We ran r²SCAN+DMFT at 600 K with a fixed double counting on Co₃H (P6₃/mmc, #194) and found that its visible light transmittance of a 10 nm metal film (DMFT) is 23 %, its energy gap of the paramagnetic phase in the DMFT optical-response calculation is 0.0 eV, its DMFT optical spectral weight below 0.5 eV relative to band theory is 72 %, its optical absorption coefficient α at λ = 5000 nm (DMFT) is 46.4 per μm, its DMFT-calculated reflectivity R at λ = 5000 nm is 92 % and its DMFT solar absorptance of a flat surface is 27.9 %. We ran DFT-r2SCAN on SnZrSm (P4/nmm, #129) (remark: 4f moments left out) and found that its magnetic moment per atom is 0.11 μB/atom. We ran DFT-r2SCAN on Er4GaS2 (Cmcm) and found that its electron-phonon resistivity at 300 K is 93.3 uOhm cm. We ran DFT-r2SCAN on the (101) surface of Al2Te4O11 (P21/c) (another cut) and found that its surface energy γ is 0.61 J/m^2. We ran DFT-r2SCAN on Ti₃ZrAs₄ (P3m1, #156) and found that its V/N is 18.1 Å3/atom. When Y2HfO5 (Cmcm) is calculated with DFT-HSE06, the ΔEf is -3.69 eV atom⁻¹. We ran an optimally tuned hybrid (PBE-based, with a spin-orbit correction) on HfCa₂O₄ (Pbam, #55) and found that its computed Eg^dir − Eg (optimally tuned hybrid) is 0.00 eV. We ran r²SCAN+U on BaFeP₂O₈ (C2/m, #12) and found that its computed E_gap is 0.00 eV. We ran DFT-HSE06 on berlinite aluminium phosphate (P3₁21, #152) and found that its ΔEf is -2.78 eV atom⁻¹. In experiments on AlPO4 (P3121), the formation enthalpy is -1734 kJ/mol (berlinite, hexagonal, 298 K). When InPd₂Te (P6̄m2, #187) is calculated with DFT-PBEsol, the V/N is 20.1 Å3/atom. When CeRhAl4Si2 (P4/mmm) is calculated with DFT-r2SCAN (remark: the magnetic order is undecided), the magnetic moment per atom is 0.12 μB/atom. We ran r²SCAN with the gap of G0W0@r²SCAN, with independent particles on MgLa₂O₄ (Cmce, #64) (gap: G0W0, wavelength: 193, period: 100, width: 30, height: 150) and found that its index of refraction of the film at 193 nm is 2.52 and its k (film, λ = 193 nm) is 0.02.